DFT results

## Sm2Si2O7 in Fd-3m
a search for hops corrected in HSE06 (with a learned potential, which alone relaxed some or all structures) results
migration barrier for interstitial H along the easiest path, by HSE06: 0.898 eV

## CaFe2O4-type Gd2BaO4, ion: H, by: interstitial, directions: 1
a search for hops corrected in HSE06 (with a learned potential, which alone relaxed some or all structures) results
migration barrier for interstitial H along the easiest path, by HSE06: 0.419 eV